According to r2SCAN meta-GGA, CuLa3N3 (No. 123) has a volume of 17.7 Å³ per atom.

According to PET-OMat-S (machine-learned potential), Mg4CuZnGa2 (R-3m) has a lowest optical phonon at the zone centre (negative if imaginary) of 49.68 cm⁻¹.

According to rVV10, GeSeTe (No. 71) (at 3 gigapascals) has a density of states within about 0.2 eV of the Fermi level of 0.395 states/eV per atom.

At the MACE-MPA-0 (machine-learned potential) level, CoCrMn14 (No. 123) shows an elastic constant C44 of 105.7 GPa, a Poisson's ratio (Hill average) of 0.307, a longitudinal speed of sound in a polycrystal of 4.756 km/s, a transverse speed of sound in a polycrystal of 2.509 km/s and an elastic Debye temperature of 372.7 K.

At the rev-vdW-DF2 level, hafnium molybdate (No. 164) shows a calculated smallest direct gap of 3.326 eV.

According to DFT (PBEsol), Pt2Co3 (No. 164) (at the lattice parameters of Co3Ni2) has a density of states within about 0.2 eV of the Fermi level of 0.926 states/eV per atom, a spin polarisation near the Fermi level of -4.17 %, a largest spin moment on one atom of 1.597 μB and an orbital moment of the most magnetic element of 0.054 μB.

According to HSE06 hybrid DFT, Os2As2TeSe (No. 2) has a volume of 18.7 Å³ per atom.

At the HSE06 hybrid DFT level, Y2Ga4ScAlN8 (Amm2) shows a lattice constant a of 6.821 Å, a lattice constant b of 6.742 Å, a lattice constant c of 9.101 Å, a density of 5.083 g/cm³, a mean distance to the nearest neighbour of 1.985 Å and a shortest distance from Sc to its first shell of neighbours of 2.029 Å.

At the MGGAC level, Mn4HfSc5 (No. 123) shows a density of states within about 0.2 eV of the Fermi level of 1.009 states/eV per atom, a spin polarisation near the Fermi level of -15.55 % and a largest spin moment on one atom of 3.989 μB.

According to r2SCAN meta-GGA, AgPbTeF (No. 129) has a lowest optical phonon at the zone centre (negative if imaginary) of 29.73 cm⁻¹.

According to DFT (PBEsol), HfLi2K2S4 (No. 12) (shear strain of +3.38% between the [010] and [001] directions) has an energy relative to the unstrained cell of 1.145 meV/atom and a shear stress of 0.519 GPa.

According to DFT-LDA, TiZr2Se3Te3 (No. 156) (remark: doubtful: it includes the strain energy of another functional's geometry) has a formation energy of -1.08 eV per atom.